Calculated properties

With DFT (r2SCAN), we obtain for AmNaBO3 (C2/m, monoclinic) a number of 6d electrons per americium atom in filled states of 0.9, a band center ε_6d − EF of occupied Am states of -6.50 eV, a number of 5f electrons per americium atom in filled states of 6.9, a band center ε_5f − EF of occupied Am states of -0.45 eV, a number of 2p electrons per boron atom in filled states of 1.1 and a band center ε_2p − EF of occupied B states of -8.17 eV.